DFT results

According to r²SCAN+rVV10, rhombohedral TlSbTeSe in R3m has an rms vibrational amplitude of thallium along a single axis at T = 298 K of 0.152 angstrom, an rms vibrational amplitude of antimony along a single axis at T = 298 K of 0.142 angstrom, an rms vibrational amplitude of tellurium along a single axis at T = 298 K of 0.108 angstrom and an rms vibrational amplitude of selenium along a single axis at T = 298 K of 0.122 angstrom.
According to r²SCAN + SOC, n-type carriers in orthorhombic dicalcium stannide (remark: The undoped crystal's own electrons and holes change the coefficient by 10 μV/K or more up to 10¹⁹ per cm³ at 600 K and up to 10²⁰ at 900 K, and the second set's often at heavier doping and lower temperature too. Those values hang on the gap, and on giving electrons and holes the same relaxation time. r2SCAN usually makes a gap too narrow. HSE06 gives these bands a gap of 0.37 eV) has a 600 K Seebeck coefficient when doped to 1e+18 carriers per cubic centimeter of -165 uV/K, a 600 K Seebeck coefficient when doped to 1e+19 carriers per cubic centimeter of -341 uV/K, a 600 K Seebeck coefficient when doped to 1e+20 carriers per cubic centimeter of -202 uV/K and a 600 K Seebeck coefficient when doped to 1e+21 carriers per cubic centimeter of -76 uV/K.